{"formula": "ferroelectric strontium bismuth tantalate", "case": "Na substituting for Sr", "xc": "DD-RSH-CAM", "d_min(Na–O), q = +1 [Å]": 2.46, "off-center distance of the Na dopant, charge state +1 [Å]": 0.15, "d_min(Na–O), q = -1 [Å]": 2.53, "off-center distance of the Na dopant, charge state -1 [Å]": 0.08}